Task: estimate the HSE result for Mg4SeO3 in Pm-3m.
Answer: median optical transition energy 9.890 eV

Task: estimate the GGA-PBEsol result for V substituting for W (site 3 of 3) in W5Mo in P4/mmm (1 in 20).
Answer: ΔE_sub -0.39 eV

Q: What does r²SCAN give for the C_N defect (site 2 of 4) in Al2Ga3InN6 in Pmm2 (1 of 12 replaced) (remark: doubtful: the moment doesn't fit the electron count, so bands are partly filled on this k-mesh)?
A: The total spin magnetic moment of the cell is 0.874 Bohr magnetons and the maximum atom-resolved spin moment is 0.297 Bohr magnetons.

Q: What does r²SCAN give for the (110) CuCo2Zr3 surface in P4/mmm (film thickness 4.5 Å)?
A: The density of states within about 0.2 eV of the Fermi energy is 0.968 states/eV per atom.

Task: estimate the HSE12s result for the (11-20) surface of Pt2NiSi4 in R-3m (9.4 Å film).
Answer: calculated E_gap 0.00 eV

Q: What does HSE give for Zr substituting for W in ZnWO4 in P2/c (1 in 8)?
A: The calculated maximum gap around the Fermi energy is 3.400 eV, the calculated highest occupied to lowest unoccupied eigenvalue gap is 0.703 eV, the total spin magnetic moment of the cell is 2 Bohr magnetons and the maximum atom-resolved spin moment is 0.661 Bohr magnetons.

Task: estimate the GGA-PBEsol result for Co4YBaP4 in P4/mmm.
Answer: volume per atom 15.1 A^3/atom

Q: What does HSE give for the V_Ru[0] defect in RuTi2 in Cmcm (36-site supercell, μ_Ti at the Ti-rich limit) (remark: doubtful: it includes the strain energy of another functional's geometry)?
A: The ΔEf is 1.79 eV.

Q: What does OFR2 give for Pd2SnSe3 in P-3m1 (remark: doubtful: it includes the strain energy of another functional's geometry)?
A: The formation enthalpy is -0.39 eV/atom.

Q: What does optPBE-vdW give for MoCu2Se4 in P-42m?
A: The average electron effective mass is 1.00 m0.

Q: What does r²SCAN give for the (11-20) surface of SrCuP in P-6m2 (6.1 Å film)?
A: The γ_surf is 1.02 J/m^2.

Task: estimate the optB88-vdW result for the (110) Ru3Sc4Si surface in P4/mmm (film thickness 4.6 Å).
Answer: density of states within about 0.2 eV of the Fermi energy 0.911 states/eV per atom

Task: estimate the SevenNet-0 (machine-learned potential) result for SnAl2Te in I-42d.
Answer: second-order elastic constant C44 14.70 GPa, maximum zone-centre phonon frequency ω_max of the modelled cell 292.4 cm^-1, isotropic Poisson ratio (VRH) 0.366, polycrystalline longitudinal elastic wave velocity vl 3.748 km/s, transverse acoustic velocity vT in polycrystalline form 1.721 km/s and θD from the mean sound velocity 183.4 K

Task: estimate the r²SCAN result for Al substituting for In in Sc3Pd2In3 in P-62m (1 in 9).
Answer: density of states within about 0.4 eV of the Fermi energy 0.545 states/eV per atom

Q: What does GGA-PBEsol give for the (11-20) Ga3InP3Sb surface in P3m1 (film thickness 8.1 Å)?
A: The IP is 5.06 eV.

Q: What does LDA give for Ge substituting for Ga (site 1 of 2) in GaAl3As4 in Cm (1 in 4) (remark: doubtful)?
A: The total spin magnetic moment of the cell is 0.001 Bohr magnetons and the maximum atom-resolved spin moment is 0.000 Bohr magnetons.

Q: What does GGA-PBEsol give for the Al_Si defect in monoclinic Pt3Si (1 of 8 replaced)?
A: The ΔE_sub is -0.54 eV.

Task: estimate the GGA-PBEsol result for the (100) surface of Pt7Ni4 in P-1 (4.5 Å film).
Answer: magnetic moment per atom 0.33 Bohr magnetons per atom

Task: estimate the TASK result for Co2ZnAl3 in P4/mmm.
Answer: density of states within about 0.2 eV of the Fermi energy 0.247 states/eV per atom, spin polarisation in the vicinity of the Fermi level 33.90 % and maximum atom-resolved spin moment 0.686 Bohr magnetons

As measured, undoped BaSi2 (orthorhombic BaSi2 type, Pnma) has a band gap of 1.3 eV (300 K, indirect).
Task: estimate the HISS result for the Mn_Si defect (site 2 of 3) in orthorhombic barium disilicide (1 of 16 replaced).
Answer: calculated maximum gap around the Fermi energy 0.680 eV, calculated highest occupied to lowest unoccupied eigenvalue gap 0.680 eV, total spin magnetic moment of the cell 5 Bohr magnetons and maximum atom-resolved spin moment 4.487 Bohr magnetons

Q: What does MEAM (force field) give for CoFe3Mn in Cmmm?
A: The wavenumber of the lowest-lying optical phonon at the Brillouin zone centre (negative if imaginary) is 65.10 cm^-1.

Task: estimate the PET-OMat-S (machine-learned potential) result for the (001) AlCr surface in P4/nmm (film thickness 11.6 Å).
Answer: γ_surf 1.10 J/m^2

Q: What does GGA-PBEsol give for a neutral Re vacancy in Ba2ZnReO6 in Fm-3m (40-atom cell, from the pure elements) (remark: doubtful)?
A: The ΔEf is 8.07 eV.

Q: What does GGA-PBEsol give for BaHBrCl in Pm?
A: The average electronic part of the relative permittivity is 3.330 and the isotropically averaged refractive index n(λ → ∞) is 1.825.

Task: estimate the HSE result for RuSbAs in P2_1/c.
Answer: calculated E_gap 0.73 eV

Task: estimate the PET-OMat-S (machine-learned potential) result for the Mo_Al defect in H-phase AlTi2C (1 of 8 replaced).
Answer: ΔE_sub 1.84 eV

Task: estimate the r²SCAN+SOC result for the (11-20) SnInCu surface in R-3m (film thickness 6.7 Å).
Answer: work function φ 4.34 eV

Task: estimate the r²SCAN result for the V_Zr[0] defect (next to 12 Cr and 4 Zr) in AlCr8Zr3 in P3m1 (36-atom simulation cell, with respect to the elemental phases) (remark: doubtful).
Answer: ΔEf 4.70 eV

Task: estimate the r²SCAN result for the Zn_Cu defect in CuTi5Sb2 in C2/c (1 of 4 replaced).
Answer: cell length a 11.60 angstrom, b-axis length 10.41 angstrom, c 5.134 angstrom, mean dopant-site bond length (CN = 10) 2.687 angstrom and per-atom volume change ΔV/V0 0.316 %

Task: estimate the GGA-PBEsol result for the (001) SrGeN2 surface in P2_1/c (film thickness 5.2 Å).
Answer: CBM depth below vacuum 2.02 eV

Task: estimate the HSE result for the (010) FeUSi surface in Pnma (film thickness 7.7 Å).
Answer: work function φ 4.15 eV

Q: What does r²SCAN give for Zn4Pt5W in P4/mmm?
A: The density of states within about 0.2 eV of the Fermi energy is 0.318 states/eV per atom.